Calculated properties

We ran HSE06 ΔSCF on a Si atom (bonded to 3 O at 1.62 to 1.65 Å and 1 N at 1.74 Å; 4.4 Å into the amorphous SiO2 from the interface) in a stack of SiO2/Si(001) system with nitrogen incorporation (remark: atoms' shifts narrowly missed their lab check; one small model of the interface; the frozen core made Si's shifts 12% too large in test molecules; includes this model's interface dipole) and found that its EB − ⟨EB⟩ for Si 2p (average taken inside the Si layer) is 4.08 eV.